Computed values

DFT-r2SCAN predicts that UAs (space group Fm3̄m, #225) has a density of states within about 0.2 eV of the Fermi level of 1.513 states/eV per atom, a mean Fermi velocity of 1.382 10⁵ m/s, a spin polarisation near the Fermi level of 82.73 % and a largest spin moment on one atom of 2.488 μB. Experiment gives UAs (Fm-3m) an ordered moment of 1.93 μB (rock-salt, for U, neutron scattering).

DFT (LDA) gives Pt₈TaZr (space group Cmmm, #65) (cell parameters taken from ZrTaAu₈) a density of states within about 0.2 eV of the Fermi level of 1.396 states/eV per atom.

HISS+SOC gives GaIn₂Zn₂Ge (space group P1, #1) ((001) biaxial strain, ε = -1.6%) a density of states within about 0.2 eV of the Fermi level of 0.298 states/eV per atom.

AM05 gives Zn₇Ti (space group Fm3̄m, #225) a density of states within about 0.2 eV of the Fermi level of 0.676 states/eV per atom.

DFT-r2SCAN gives V₃GeN (space group Cmcm, #63) a density of states within about 0.2 eV of the Fermi level of 0.701 states/eV per atom.

BLYP predicts that LuCoGa5 (space group P4/mmm) has a density of states within about 0.2 eV of the Fermi level of 0.290 states/eV per atom.

r²SCAN+rVV10 gives TaPtS2Se2 (space group P2/m) (at 4 GPa) a density of states within about 0.2 eV of the Fermi level of 0.533 states/eV per atom.

rVV10 gives SnHg₄S₄Te (space group R3m, #160) (remark: doubtful) a density of states within about 0.2 eV of the Fermi level of 0.254 states/eV per atom.

DFT (LDA) gives TaAlSe₄ (space group P2/m, #10) a density of states within about 0.2 eV of the Fermi level of 0.210 states/eV per atom.

OFR2 gives TaGe₂ (space group I4/mmm, #139) a density of states within about 0.2 eV of the Fermi level of 0.271 states/eV per atom, a mean Fermi velocity of 7.996 10⁵ m/s and an energy relative to the P6222 structure of 46.42 meV/atom.

DFT-r2SCAN predicts that In₄CuPd₃La₂ (space group P4̄m2, #115) has a density of states within about 0.2 eV of the Fermi level of 0.645 states/eV per atom.

DFT-HSE06 gives CoPt3Ni4 (space group Imm2) a density of states within about 0.2 eV of the Fermi level of 0.337 states/eV per atom, a spin polarisation near the Fermi level of -43.14 % and a largest spin moment on one atom of 2.377 μB.